With MACE-MPA-0+D3(BJ) (machine-learned potential), we obtain for TlGaSSe (P63mc, no. 186) an elastic constant C44 of 6.34 GPa and a Poisson's ratio (Hill average) of 0.312.
Calculations on Ga3InAs4 (P3m1, no. 156) with DFT (PBEsol) yield a volume of 24 Å³ per atom.
Calculations on cubic yttrium(III) oxide with TPSS (remark: doubtful: it includes the strain energy of another functional's geometry) yield a formation energy of -3.7 eV per atom. As measured, it has a formation enthalpy of -1908.5 kJ/mol.
With HISS, we obtain for TiMnCoSn (F-43m, no. 216) a bulk modulus of 211 GPa.